DFT results

compound, space group, case, functional, remark, result
orthorhombic Au1 Bi1 K2, Cmcm, valence-band holes, HSE06 + SOC, -, Seebeck coefficient at 900 K (doping 1e+18 per cm³) 726 μV/K; Seebeck coefficient at 900 K (doping 1e+19 per cm³) 543 μV/K; Seebeck coefficient at 900 K (doping 1e+20 per cm³) 346 μV/K; Seebeck coefficient at 900 K (doping 1e+21 per cm³) 158 μV/K
triclinic Al2 Fe3 Si3, P-1, valence-band holes, r2SCAN + SOC, "The undoped crystal's own electrons and holes change the coefficient by 10 μV/K or more up to 10¹⁹ per cm³ at 600 K and up to 10²⁰ at 900 K, and the second set's often at heavier doping and lower temperature too. Those values hang on the gap, and on giving electrons and holes the same relaxation time. HSE06 gives these bands a gap of 1.00 eV", Seebeck coefficient at 900 K (doping 1e+18 per cm³) 192 μV/K; Seebeck coefficient at 900 K (doping 1e+19 per cm³) 202 μV/K; Seebeck coefficient at 900 K (doping 1e+20 per cm³) 236 μV/K; Seebeck coefficient at 900 K (doping 1e+21 per cm³) 123 μV/K
hexagonal Ge3 O9 Sb2, P6_3/m, valence-band holes, HSE06 + SOC, -, Seebeck coefficient at 900 K (doping 1e+18 per cm³) 696 μV/K; Seebeck coefficient at 900 K (doping 1e+19 per cm³) 498 μV/K; Seebeck coefficient at 900 K (doping 1e+20 per cm³) 302 μV/K; Seebeck coefficient at 900 K (doping 1e+21 per cm³) 120 μV/K
rhombohedral C2 K2 Mg1 O6, R-3m, valence-band holes, HSE06 + SOC, -, Seebeck coefficient at 900 K (doping 1e+18 per cm³) 744 μV/K; Seebeck coefficient at 900 K (doping 1e+19 per cm³) 546 μV/K; Seebeck coefficient at 900 K (doping 1e+20 per cm³) 348 μV/K; Seebeck coefficient at 900 K (doping 1e+21 per cm³) 159 μV/K
trigonal Al1 Si1 Te3, P-31m, electron transport, r2SCAN + SOC, -, Seebeck coefficient at 900 K (doping 1e+18 per cm³) -666 μV/K; Seebeck coefficient at 900 K (doping 1e+19 per cm³) -474 μV/K; Seebeck coefficient at 900 K (doping 1e+20 per cm³) -281 μV/K; Seebeck coefficient at 900 K (doping 1e+21 per cm³) -115 μV/K
trigonal Mg1 O6 Te1 Ti1, P-31c, electron transport, HSE06 + SOC, -, Seebeck coefficient at 900 K (doping 1e+18 per cm³) -712 μV/K; Seebeck coefficient at 900 K (doping 1e+19 per cm³) -514 μV/K; Seebeck coefficient at 900 K (doping 1e+20 per cm³) -319 μV/K; Seebeck coefficient at 900 K (doping 1e+21 per cm³) -149 μV/K
hexagonal Ga1 N3 Sr3, P6_3/m, valence-band holes, HSE06 + SOC, -, Seebeck coefficient at 900 K (doping 1e+18 per cm³) 802 μV/K; Seebeck coefficient at 900 K (doping 1e+19 per cm³) 609 μV/K; Seebeck coefficient at 900 K (doping 1e+20 per cm³) 411 μV/K; Seebeck coefficient at 900 K (doping 1e+21 per cm³) 216 μV/K
tetragonal Ag2 Bi2 O2 S1 Se1, P4mm, valence-band holes, HSE06 + SOC, -, Seebeck coefficient at 900 K (doping 1e+18 per cm³) 534 μV/K; Seebeck coefficient at 900 K (doping 1e+19 per cm³) 536 μV/K; Seebeck coefficient at 900 K (doping 1e+20 per cm³) 344 μV/K; Seebeck coefficient at 900 K (doping 1e+21 per cm³) 167 μV/K
beta-La2WO6, P2_12_12_1, valence-band holes, r2SCAN + SOC, "The holes are so heavy that they may hop rather than move in bands, which the calculation assumes", Seebeck coefficient at 900 K (doping 1e+18 per cm³) 826 μV/K; Seebeck coefficient at 900 K (doping 1e+19 per cm³) 628 μV/K; Seebeck coefficient at 900 K (doping 1e+20 per cm³) 429 μV/K; Seebeck coefficient at 900 K (doping 1e+21 per cm³) 233 μV/K
tetragonal O1 P1 Sb1 Sr4, I4mm, electron transport, HSE06 + SOC, -, Seebeck coefficient at 900 K (doping 1e+18 per cm³) -506 μV/K; Seebeck coefficient at 900 K (doping 1e+19 per cm³) -311 μV/K; Seebeck coefficient at 900 K (doping 1e+20 per cm³) -140 μV/K
Ag2HgSiTeS3, Cm, holes, r2SCAN + SOC, "The undoped crystal's own electrons and holes change the coefficient by 10 μV/K or more up to 10¹⁸ per cm³ at 600 K and up to 10¹⁹ at 900 K, and the second set's often at heavier doping and lower temperature too. Those values, of which some even have their sign reversed, hang on the gap, and on giving electrons and holes the same relaxation time. r2SCAN usually makes a gap too narrow. HSE06 gives these bands a gap of 1.09 eV", Seebeck coefficient at 900 K (doping 1e+18 per cm³) -108 μV/K; Seebeck coefficient at 900 K (doping 1e+19 per cm³) 376 μV/K; Seebeck coefficient at 900 K (doping 1e+20 per cm³) 301 μV/K; Seebeck coefficient at 900 K (doping 1e+21 per cm³) 120 μV/K
cubic F6 Sn1 Zr1, Fm-3m, valence-band holes, r2SCAN + SOC, -, Seebeck coefficient at 900 K (doping 1e+18 per cm³) 729 μV/K; Seebeck coefficient at 900 K (doping 1e+19 per cm³) 531 μV/K; Seebeck coefficient at 900 K (doping 1e+20 per cm³) 334 μV/K; Seebeck coefficient at 900 K (doping 1e+21 per cm³) 149 μV/K
Bi4Si3O12, I-43d, electrons, r2SCAN + SOC, -, Seebeck coefficient at 900 K (doping 1e+18 per cm³) -788 μV/K; Seebeck coefficient at 900 K (doping 1e+19 per cm³) -590 μV/K; Seebeck coefficient at 900 K (doping 1e+20 per cm³) -391 μV/K; Seebeck coefficient at 900 K (doping 1e+21 per cm³) -193 μV/K
tetragonal Au1 K1 Se2, P4/mbm, electron transport, HSE06 + SOC, -, Seebeck coefficient at 900 K (doping 1e+18 per cm³) -779 μV/K; Seebeck coefficient at 900 K (doping 1e+19 per cm³) -581 μV/K; Seebeck coefficient at 900 K (doping 1e+20 per cm³) -383 μV/K; Seebeck coefficient at 900 K (doping 1e+21 per cm³) -188 μV/K
orthorhombic Hf2 N2 S1, Immm, electron transport, r2SCAN + SOC, -, Seebeck coefficient at 900 K (doping 1e+18 per cm³) -717 μV/K; Seebeck coefficient at 900 K (doping 1e+19 per cm³) -519 μV/K; Seebeck coefficient at 900 K (doping 1e+20 per cm³) -327 μV/K; Seebeck coefficient at 900 K (doping 1e+21 per cm³) -165 μV/K
monoclinic Ag3 As2 O8 Sc1, C2/m, valence-band holes, HSE06 + SOC, "The holes are so heavy that they may hop rather than move in bands, which the calculation assumes", Seebeck coefficient at 900 K (doping 1e+18 per cm³) 799 μV/K; Seebeck coefficient at 900 K (doping 1e+19 per cm³) 600 μV/K; Seebeck coefficient at 900 K (doping 1e+20 per cm³) 402 μV/K; Seebeck coefficient at 900 K (doping 1e+21 per cm³) 197 μV/K
β-CaAlF5, -, electron transport, HSE06 + SOC, -, Seebeck coefficient at 900 K (doping 1e+18 per cm³) -564 μV/K; Seebeck coefficient at 900 K (doping 1e+19 per cm³) -367 μV/K; Seebeck coefficient at 900 K (doping 1e+20 per cm³) -181 μV/K
monoclinic Ba1 F1 S1, C2/m, valence-band holes, HSE06 + SOC, -, Seebeck coefficient at 900 K (doping 1e+18 per cm³) 804 μV/K; Seebeck coefficient at 900 K (doping 1e+19 per cm³) 605 μV/K; Seebeck coefficient at 900 K (doping 1e+20 per cm³) 406 μV/K; Seebeck coefficient at 900 K (doping 1e+21 per cm³) 205 μV/K
Sr2AgCuSe2F2, P-4m2, holes, r2SCAN + SOC, -, Seebeck coefficient at 900 K (doping 1e+18 per cm³) 733 μV/K; Seebeck coefficient at 900 K (doping 1e+19 per cm³) 535 μV/K; Seebeck coefficient at 900 K (doping 1e+20 per cm³) 338 μV/K; Seebeck coefficient at 900 K (doping 1e+21 per cm³) 149 μV/K
hexagonal Ba1 Sb1, P-62m, electron transport, HSE06 + SOC, -, Seebeck coefficient at 900 K (doping 1e+18 per cm³) -325 μV/K; Seebeck coefficient at 900 K (doping 1e+19 per cm³) -388 μV/K; Seebeck coefficient at 900 K (doping 1e+20 per cm³) -233 μV/K; Seebeck coefficient at 900 K (doping 1e+21 per cm³) -92 μV/K
tetragonal N2 Ti1 Zn1, I-42d, valence-band holes, r2SCAN + SOC, -, Seebeck coefficient at 900 K (doping 1e+18 per cm³) 800 μV/K; Seebeck coefficient at 900 K (doping 1e+19 per cm³) 602 μV/K; Seebeck coefficient at 900 K (doping 1e+20 per cm³) 405 μV/K; Seebeck coefficient at 900 K (doping 1e+21 per cm³) 216 μV/K
orthorhombic La2 O4 Sr1, Cmcm, electron transport, r2SCAN + SOC, -, Seebeck coefficient at 900 K (doping 1e+18 per cm³) -629 μV/K; Seebeck coefficient at 900 K (doping 1e+19 per cm³) -431 μV/K; Seebeck coefficient at 900 K (doping 1e+20 per cm³) -238 μV/K; Seebeck coefficient at 900 K (doping 1e+21 per cm³) -83 μV/K
B2 ZrRu, Pm-3m, electrons, r2SCAN + SOC, "The undoped crystal's own electrons and holes change the coefficient by 10 μV/K or more up to 10²¹ per cm³ at 300 K, up to 10²¹ at 600 K and up to 10²¹ at 900 K, and the second set's often at heavier doping and lower temperature too. Those values, of which some even have their sign reversed, hang on the overlap, and on giving electrons and holes the same relaxation time. HSE06 gives these bands no gap", Seebeck coefficient at 900 K (doping 1e+18 per cm³) 8 μV/K; Seebeck coefficient at 900 K (doping 1e+19 per cm³) 8 μV/K; Seebeck coefficient at 900 K (doping 1e+20 per cm³) 8 μV/K; Seebeck coefficient at 900 K (doping 1e+21 per cm³) 4 μV/K
tetragonal N7 P3 Sc2, P-42_1m, valence-band holes, HSE06 + SOC, -, Seebeck coefficient at 900 K (doping 1e+18 per cm³) 796 μV/K; Seebeck coefficient at 900 K (doping 1e+19 per cm³) 598 μV/K; Seebeck coefficient at 900 K (doping 1e+20 per cm³) 400 μV/K; Seebeck coefficient at 900 K (doping 1e+21 per cm³) 209 μV/K
CaGa2O4, Pna21, electrons, r2SCAN + SOC, -, Seebeck coefficient at 900 K (doping 1e+18 per cm³) -512 μV/K; Seebeck coefficient at 900 K (doping 1e+19 per cm³) -316 μV/K; Seebeck coefficient at 900 K (doping 1e+20 per cm³) -140 μV/K
cubic perovskite CsSrF3, -, valence-band holes, r2SCAN + SOC, -, Seebeck coefficient at 900 K (doping 1e+18 per cm³) 925 μV/K; Seebeck coefficient at 900 K (doping 1e+19 per cm³) 727 μV/K; Seebeck coefficient at 900 K (doping 1e+20 per cm³) 529 μV/K; Seebeck coefficient at 900 K (doping 1e+21 per cm³) 330 μV/K
tetragonal Ag1 Ga1 Ge1 Se4, I-4, electron transport, HSE06 + SOC, -, Seebeck coefficient at 900 K (doping 1e+18 per cm³) -534 μV/K; Seebeck coefficient at 900 K (doping 1e+19 per cm³) -344 μV/K; Seebeck coefficient at 900 K (doping 1e+20 per cm³) -200 μV/K; Seebeck coefficient at 900 K (doping 1e+21 per cm³) -112 μV/K
InGaO2, R-3m, holes, r2SCAN + SOC, "The undoped crystal's own electrons and holes change the coefficient by 10 μV/K or more up to 10¹⁹ per cm³ at 300 K, up to 10²⁰ at 600 K and up to 10²⁰ at 900 K, and the second set's often at heavier doping and lower temperature too. Those values hang on the overlap, and on giving electrons and holes the same relaxation time. r2SCAN can close a real gap. HSE06 gives these bands a gap of 0.05 eV", Seebeck coefficient at 900 K (doping 1e+18 per cm³) 35 μV/K; Seebeck coefficient at 900 K (doping 1e+19 per cm³) 39 μV/K; Seebeck coefficient at 900 K (doping 1e+20 per cm³) 59 μV/K
monoclinic ordered HfSe1.5S1.5, Pm, valence-band holes, HSE06 + SOC, -, Seebeck coefficient at 900 K (doping 1e+18 per cm³) 590 μV/K; Seebeck coefficient at 900 K (doping 1e+19 per cm³) 404 μV/K; Seebeck coefficient at 900 K (doping 1e+20 per cm³) 211 μV/K; Seebeck coefficient at 900 K (doping 1e+21 per cm³) 68 μV/K
SiOF2, Pnna, holes, r2SCAN + SOC, "The holes are so heavy that they may hop rather than move in bands, which the calculation assumes", Seebeck coefficient at 900 K (doping 1e+18 per cm³) 876 μV/K; Seebeck coefficient at 900 K (doping 1e+19 per cm³) 678 μV/K; Seebeck coefficient at 900 K (doping 1e+20 per cm³) 480 μV/K; Seebeck coefficient at 900 K (doping 1e+21 per cm³) 281 μV/K
anhydrite III (CaSO4), P6_422, electron transport, r2SCAN + SOC, -, Seebeck coefficient at 900 K (doping 1e+18 per cm³) -582 μV/K; Seebeck coefficient at 900 K (doping 1e+19 per cm³) -384 μV/K; Seebeck coefficient at 900 K (doping 1e+20 per cm³) -196 μV/K; Seebeck coefficient at 900 K (doping 1e+21 per cm³) -60 μV/K
tetragonal Sn3 Sr5, I4/mcm, valence-band holes, HSE06 + SOC, -, Seebeck coefficient at 900 K (doping 1e+18 per cm³) -69 μV/K; Seebeck coefficient at 900 K (doping 1e+19 per cm³) -68 μV/K; Seebeck coefficient at 900 K (doping 1e+20 per cm³) -56 μV/K; Seebeck coefficient at 900 K (doping 1e+21 per cm³) 42 μV/K